[DFT (PBEsol)] β-MnO2 (P4_2/mnm), neutral F interstitial defect, manganese-rich, 24 atoms/cell: formation energy = 3.00 eV
[SevenNet-l3i5 (machine-learned potential)] 1T-NiTe2 (P-3m1), neutral Ni-on-Te antisite, 27-atom cell, Ni-rich (remark: doubtful: it includes the strain energy of another functional's geometry): formation energy = 1.34 eV
[DFT (PBE)] RhAl2 (P4/mmm), neutral N interstitial defect, aluminum-rich, 24 atoms/cell: formation energy = -0.94 eV
[DFT-LDA] NbTi3O8 (Cmmm), neutral Ti vacancy (site 1 of 2), 24-site supercell, all Δμ = 0 relative to the elemental phases (remark: doubtful: it includes the strain energy of another functional's geometry): formation energy = 10.36 eV
[MACE-MPA-0 (machine-learned potential)] Zr2CSn MAX phase, neutral C vacancy, 32-site supercell, all Δμ = 0 relative to the elemental phases: formation energy = 3.03 eV
[r2SCAN meta-GGA] InAl3O6 (R3), neutral Al vacancy (site 2 of 3), 40-atom cell, from the pure elements (remark: doubtful: it includes the strain energy of another functional's geometry): formation energy = 12.84 eV
[vdW-DF] Al6P5N (P31m), neutral Al vacancy (site 1 of 3), 36-atom cell, from the pure elements (remark: doubtful: it includes the strain energy of another functional's geometry): formation energy = 5.27 eV
[DFT (PBEsol)] pyrargyrite Ag3SbS3 (R3c), neutral Ag-on-Sb antisite defect, 28-site supercell, all Δμ = 0 relative to the elemental phases: formation energy = 1.74 eV
[DFT (PBEsol)] Cd10SSe9 (P1), neutral Se vacancy (site 6 of 9), 40-site supercell, all Δμ = 0 relative to the elemental phases: formation energy = 2.70 eV
[AM05] Nb6AlGa (Pm-3), neutral Al-on-Ga antisite, 32-atom cell, from the pure elements (remark: doubtful: it includes the strain energy of another functional's geometry): formation energy = 0.12 eV
[rev-vdW-DF2] HfZr2S6 (P-3m1), neutral O interstitial defect, 36-site supercell, all Δμ = 0 relative to the elemental phases: formation energy = -1.37 eV
[PBE+D3(BJ)] InGaSe2 (P-6m2), neutral H interstitial defect, 32-site supercell, all Δμ = 0 relative to the elemental phases (remark: doubtful): formation energy = 1.17 eV
[PET-OMAD-S (machine-learned potential)] W4MoN5 (P-6m2), neutral W vacancy (site 1 of 2), 40-site supercell, all Δμ = 0 relative to the elemental phases: formation energy = -2.35 eV
[DFT (PBE)] B20 RuSi, neutral Si-on-Ru antisite defect, silicon-rich, 32 atoms/cell: formation energy = 0.88 eV
[PBE+D3(BJ)] W2S3Te (P3m1), neutral S-on-W antisite defect (next to 3 S and 3 Te), 24-site supercell, all Δμ = 0 relative to the elemental phases: formation energy = 3.96 eV
[DFT (PBE)] NbW3 (P4/mmm), neutral Nb vacancy, niobium-rich, 32 atoms/cell (remark: doubtful: it includes the strain energy of another functional's geometry): formation energy = 4.45 eV
[MACE-MPA-0 (machine-learned potential)] SnSi5C6 (P3m1), neutral H interstitial defect, 36-site supercell, all Δμ = 0 relative to the elemental phases: formation energy = 0.86 eV
[SevenNet-0 (machine-learned potential)] face-centered cubic Pd, neutral O interstitial defect, 27-site supercell, all Δμ = 0 relative to the elemental phases: formation energy = 0.71 eV
[DFT (PBEsol)] Ga4Al3Sb7 (Cm), neutral Sb vacancy (site 5 of 7), 42-site supercell, all Δμ = 0 relative to the elemental phases (remark: doubtful): formation energy = 2.71 eV
[PET-OMAD-S (machine-learned potential)] GeS (R3m), neutral S vacancy, sulfur-rich, 32 atoms/cell: formation energy = 1.79 eV
[DFT-LDA] Y3SiF5 (P-62m), neutral Y vacancy, 27-site supercell, all Δμ = 0 relative to the elemental phases (remark: doubtful: it includes the strain energy of another functional's geometry): formation energy = 2.11 eV
[PET-MAD-S 1.6 (machine-learned potential)] Mo3ReS7Te (P3m1), neutral F interstitial, 36-atom cell, from the pure elements (remark: doubtful: it includes the strain energy of another functional's geometry): formation energy = -2.30 eV
[DFT-LDA] LaGa2 (P6/mmm), neutral N interstitial, 24-atom cell, Ga-rich (remark: doubtful: it includes the strain energy of another functional's geometry): formation energy = -1.22 eV
[PBE+D3(BJ)] Mo4SSe5Te2 (Pm), neutral Se-on-Te antisite defect (site 2 of 2), 24-site supercell, all Δμ = 0 relative to the elemental phases: formation energy = -0.76 eV